First-principles data

Sn2Si3CGe4 (space group R3m) by GFN1-xTB (tight binding) → incompressibility 82 GPa